First-principles data

At the LAK on r²SCAN geometries level, an O atom (bonded to 1 In, 1 Ga and 2 Zn at 1.81 to 2.58 Å) in amorphous InGaZnO4 (defect-free quenched configuration #3) (remark: such values missed their lab check; a learned potential made the glass) shows a quadrupole coupling C_Q of ¹⁷O of -3.17 MHz.